First-principles data

With DFT-HSE06, we obtain for Tl2MnCl4 (I4/mmm) a calculated smallest valence-to-conduction band separation at the same k-point of 4.47 eV.

Calculations on the (012) surface of Cu4Te3Se (Pmn21) with DFT-r2SCAN yield a surface energy per unit area of 0.3 J m-2.